DFT results

We ran r2SCAN+rVV10 on a free-standing (011) film of 8 cation layers cut from polar orthorhombic (Pca21) HfO2 (polar axis c, with 1 NH3 taken up on each face per 37 Å² cell) (remark: not checked against measurements; it may have no barrier to the lower form; sensitive to the arrangement of H; only metastable; the k-mesh can miss a band edge) and found that its depth of the bulk conduction band minimum below the vacuum level of the positive polar face is 0.45 eV and its electron affinity of the P− face measured from the bulk EC is 2.86 eV.
We ran one-shot HSE06 on r2SCAN+rVV10 orbitals and geometries on a freestanding (201)-oriented antipolar Pbca ZrO2 thin film with a thickness of 7 cation layers (indices based on a 10.1 × 5.3 × 5.1 Å unit cell, bare surfaces) (remark: not checked against measurements; the k-mesh can miss a band edge) and found that its electron affinity from the bulk CBM, averaged over both surfaces is 1.53 eV.